DFT results

r²SCANh predicts that SrPd3O6 (#65) has a volume of 11.9 A^3/atom.
r²SCAN predicts that a (001) slab of NdCoAl4 (#51) (ISPIN = 1) has a WF of 3.42 eV.
HSE gives M'-YTaO4 (P2/c) a total (electronic + ionic) dielectric constant of 16.2.
HSE gives Ba3Ta2O7 (I4/mmm) a calculated energy band gap of 0.00 eV.
r²SCAN predicts that Sn3Se4 (#55) has a crystal density of 5.30 g/cm³, an E_compound − E_competing phases of 24 meV/atom and an energy of cohesion of 3.26 eV per atom.
GGA-PBEsol gives Pd3Sn4 (C2/m) a crystal density of 9.34 g/cm³, an E_compound − E_competing phases of 4 meV/atom and a density of states at the Fermi level of 0.33 per eV per atom.
r²SCAN predicts that cerium(IV) germanate (CeGeO4) (#141) has a crystal density of 5.64 g/cm³, an E_compound − E_competing phases of 38 meV/atom and an energy of cohesion of 5.93 eV per atom.
Boltzmann equation in r²SCAN+U gives α-chromia a κC/(κP + κC) at T = 300 K (r2SCAN+U phonon BTE) of 0.34 % and a r2SCAN+U BTE mode-averaged phonon linewidth normalized by frequency at 300 K of 0.45 %.
GGA-PBEsol gives the (211) surface of brownmillerite Sr2In2O5 (Ima2) an E_surf of 1.12 J/m2.
anisotropic Eliashberg theory in r²SCAN gives La3OsSi2 (#62) an anisotropic Migdal–Eliashberg critical temperature Tc calculated with r²SCAN of 10.9 K.
Meep, on r²SCAN gives Sr3Ag4Ga4 (Immm) (gap: HSE06, wavelength: 365, period: 100, width: 30, height: 150) a 365 nm extinction ratio as a wire-grid polarizer of 8.8 dB and a transmittance of the wire-grid polariser at a wavelength of 365 nm of 51 %.
r²SCAN gives a (114) slab of Pt2Ge (#139) an E_surf of 1.28 J/m2.
r²SCAN+rVV10 gives LiLa3Ti4O12 (#8) a majority-minus-minority spin polarisation of the current of 0.00 %, an RMS Fermi velocity vF,rms of 2.69 10⁵ m/s, a lowest intraband plasma frequency over all polarization directions of 0.59 eV, a ρ × λ of 36.0 10⁻¹⁶ Ω m², a ρ0λ along the optimal transport axis of 24.7 10⁻¹⁶ Ω m² and a ρλ figure of merit along the least favorable axis of 223.4 10⁻¹⁶ Ω m².
r²SCAN gives Y10Sn3Sb3 (P-62m) a volume of 28.1 A^3/atom.
r²SCAN+rVV10 predicts that Ag2CdZn3Ga2S8 (#81) has a magnetic moment per atom of 0.00 Bohr magnetons per atom.
r²SCAN predicts that hexagonal gadolinium indate (remark: without scattering by spins) has a lattice thermal conductivity along the a axis at 300 K from the Boltzmann transport equation with r2SCAN of 11.65 W m-1 K-1, a lattice thermal conductivity along the b axis at 300 K (BTE, r2SCAN) of 11.65 W m-1 K-1, a lattice thermal conductivity along the c axis at 300 K (BTE, r2SCAN) of 13.25 W m-1 K-1, a mean κ_lat at 300 K with no phonon–isotope scattering (r2SCAN phonon BTE) of 12.38 W m-1 K-1 and a largest principal value of the r2SCAN BTE lattice thermal conductivity tensor at 300 K of 13.25 W m-1 K-1.